{"formula": "substitutional C on an O site with added H near the amorphous HfO2/amorphous InGaZnO4 interface", "case": "distance from interface 2 into the amorphous InGaZnO4: 3.7 Å", "xc": "HISS", "remark": "one site in one model; the glass itself may hold the carrier; the passivant doesn't stay bonded at the defect; includes a wider rearrangement of the stack; its depth differs with its charge; the same calculation in HSE06 missed its lab check", "transition level above valence band of amorphous InGaZnO4 (+7/+5) [eV]": 3.11}
{"formula": "N on O's site near the interface of amorphous Al2O3 on amorphous InGaZnO4", "case": "2.5 Å into the amorphous InGaZnO4 from interface 1", "xc": "DFT-r2SCAN", "remark": "one site in one model; the glass itself may hold the carrier; includes a wider rearrangement of the stack; the same calculation in HSE06 missed its lab check", "transition level above valence band of amorphous InGaZnO4 (+5/-1) [eV]": 1.17}
{"formula": "O_i near the a-SiO2/a-InGaZnO4 interface", "case": "site 4.7 Å deep on the a-InGaZnO4 side of interface 1, coordination 1 Ga + 1 In + 1 O for q = +2, 2 Ga + 2 In for q = -2", "xc": "DFT-r2SCAN", "remark": "one site in one model; a metastable level in HSE06; the glass itself may hold the carrier; its depth differs with its charge; the same calculation in HSE06 missed its lab check", "transition level above valence band of amorphous InGaZnO4 (+2/+1) [eV]": 0.13}